DFT results

Crystal & Case & Theory & Remark & Result \\
\hline
(2×1)-reconstructed Si(100) carrying one H on every dimer atom & etch step (*Si)2(*SiH)SiF + HCl(g) → (*Si)(*SiH)SiClF + *SiH (HCl breaking the Si-Si back bond), 1.18 nm² slab cell & transition-state theory on r²SCAN+rVV10 & this method missed its lab check on barriers & log10 of the reaction rate per free site (s⁻¹) from the gas at 1 Torr and 25 °C -14.4; log10 of the reaction rate per free site (s⁻¹) from the gas at 1 Torr and 250 °C -6.9; log10 of the reaction rate per free site (s⁻¹) from the gas at 1 Torr and 600 °C -2.8; log10 k (k in s⁻¹) at 25 °C, starting from the adsorbed state -8.8; log10 k (k in s⁻¹) at 250 °C, starting from the adsorbed state 0.2 \\
α-cristobalite SiO2(101) with 4.9 F per nm² & etch step (*O)SiF3 + H(g) → *O• + SiHF3(g) (H• breaking the last Si-O back bond, from the Si side; once the site has reacted with 2 HF), 1.63 nm² cell & transition-state theory on rev-vdW-DF2//r²SCAN+rVV10 & r2SCAN+rVV10 missed its lab check on barriers; semilocal DFT tends to lower or remove radicals' barriers & log10 of the reaction rate per free site (s⁻¹) from the gas at 1 Torr and 25 °C -23.7; log10 of the reaction rate per free site (s⁻¹) from the gas at 1 Torr and 250 °C -11.4; log10 of the reaction rate per free site (s⁻¹) from the gas at 1 Torr and 600 °C -4.9 \\
β-Si$_3$N$_4$ (0001) surface with NH$_2$ and NH densities of 6.0 and 6.0 nm⁻², respectively & reaction N-H* + SiHCl3 → N-SiHCl2* + HCl (first ligand exchange), in-plane supercell area 1.50 nm² & transition-state theory on rev-vdW-DF2//r²SCAN+rVV10 & r2SCAN+rVV10 missed its lab check on barriers; a lower path may exist & log10 of the reaction rate per free site in s⁻¹ from the gas at 1 Torr and 100 °C 3.5; log10 of the reaction rate per free site in s⁻¹ from the gas at 1 Torr and 200 °C 2.8; log10 of the reaction rate per free site in s⁻¹ from the gas at 1 Torr and 300 °C 2.5; log10 of the reaction rate per free site in s⁻¹ from the gas at 1 Torr and 400 °C 2.2 \\
(2×1) Si$_{0.5}$Ge$_{0.5}$(100) with one fluorine atom chemisorbed on each atom of the surface dimers & etch step (*Ge)(*Si)SiF2 + HF(g) → (*Ge)SiF3 + *SiH (HF breaking the Si-Si back bond; once the site has reacted with 1 F2), at the Si that starts bonded to F at 1.59, F at 1.59, Si at 2.34 and Ge at 2.38 Å, whose 2.34 Å bond breaks, 1.22 nm² cell & transition-state theory on rev-vdW-DF2//r²SCAN+rVV10 & r2SCAN+rVV10 missed its lab check on barriers; one random arrangement of the alloy & log10 of the reaction rate per free site in s⁻¹ from the gas phase at 1 Torr and 25 °C -13.5; log10 of the reaction rate per free site in s⁻¹ from the gas phase at 1 Torr and 250 °C -6.8; log10 of the reaction rate per free site in s⁻¹ from the gas phase at 1 Torr and 600 °C -3.1; log₁₀ of the surface reaction rate constant k (s⁻¹) from the adsorbed state at 25 °C -10.1; log₁₀ of the surface reaction rate constant k (s⁻¹) from the adsorbed state at 250 °C -0.6; log₁₀ of the surface reaction rate constant k (s⁻¹) from the adsorbed state at 600 °C 4.5 \\